Calculated properties

monoclinic HfO$_2$ in P2$_1$/c, no. 14, Re on the Hf site (Re$_\text{Hf}$), net spin 1 μB at charge -2 and 0 μB at charge -3, in a metastable form at charge -2 | HSE (remark: one charge is never the lowest (negative U)) | mass-weighted displacement ΔQ between charge states -2 and -3 2.30 amu^½ Å | maximum atomic displacement between charge states -2 and -3 0.12 Å
an O vacancy near the interface of SiO2 on 4H-SiC(11-20), 3.0 Å into the amorphous SiO2 from interface 2, at a site bonded to 2 Si | HSE (remark: one site in one model; this method missed its lab check; includes rebonding) | mass-weighted displacement ΔQ between charge states +2 and 0 12.1 amu^½ Å
monoclinic InGaZnO$_4$ in P2/m, no. 10, Li on the Zn site (Li$_\text{Zn}$), with its cations ordered, net spin 1 μB at charge 0 and 0 μB at charge -1 | HSE | mass-weighted displacement ΔQ between charge states 0 and -1 4.19 amu^½ Å | maximum atomic displacement between charge states 0 and -1 0.32 Å
quartz (SiO$_2$) in P3$_2$21, no. 154, Os on the Si site (Os$_\text{Si}$), net spin 2 μB at charge +2 and 1 μB at charge +1 | r²SCAN (remark: the spin is unsure) | mass-weighted displacement ΔQ between charge states +2 and +1 3.57 amu^½ Å | maximum atomic displacement between charge states +2 and +1 0.39 Å
monoclinic ZrO$_2$ in P2$_1$/c, no. 14, Te on the O site (Te$_\text{O}$), on the O site with 3 Zr neighbours at a mean 2.09 Å, net spin 0 μB at charge +8 and 1 μB at charge +7 | HISS (remark: it has rearranged away from the named sites; one charge is never the lowest (negative U); an unsure charge correction) | mass-weighted displacement ΔQ between charge states +8 and +7 7.00 amu^½ Å | maximum atomic displacement between charge states +8 and +7 0.87 Å
beta-Si3N4 in P63/m, interstitial C, net spin 0 μB at charge +4 and 1 μB at charge +3 | DD-r2SCAN (remark: an unsure charge correction) | mass-weighted displacement ΔQ between charge states +4 and +3 1.39 amu^½ Å | maximum atomic displacement between charge states +4 and +3 0.24 Å
4H-SiC, Mn on the Si site (Mn$_\text{Si}$), on the quasi-cubic site of Si, net spin 3 μB at charge 0 and 4 μB at charge -1 | DD-r2SCAN | mass-weighted displacement ΔQ between charge states 0 and -1 0.68 amu^½ Å | maximum atomic displacement between charge states 0 and -1 0.08 Å
wurtzite GaN in P6$_3$mc, no. 186, N vacancy (V$_\text{N}$), net spin 0 μB at charge +3 and 1 μB at charge +2 | HSE (remark: one charge is never the lowest (negative U)) | mass-weighted displacement ΔQ between charge states +3 and +2 3.84 amu^½ Å | maximum atomic displacement between charge states +3 and +2 0.22 Å
diamond cubic Si, Re at a substitutional site (Re$_\text{Si}$), net spin 2 μB at charge +1 and 1 μB at charge 0 | HSE | mass-weighted displacement ΔQ between charge states +1 and 0 0.62 amu^½ Å | maximum atomic displacement between charge states +1 and 0 0.04 Å
wurtzite AlN, interstitial C (C$_\text{i}$), net spin 0 μB at charge +2 and 1 μB at charge +1, in a metastable form at charge +2 | HSE | mass-weighted displacement ΔQ between charge states +2 and +1 3.56 amu^½ Å | maximum atomic displacement between charge states +2 and +1 0.58 Å
α-Al$_2$O$_3$, interstitial Rh (Rh$_\text{i}$), net spin 1 μB at charge +2 and 2 μB at charge +1 | DD-r2SCAN | mass-weighted displacement ΔQ between charge states +2 and +1 1.49 amu^½ Å | maximum atomic displacement between charge states +2 and +1 0.14 Å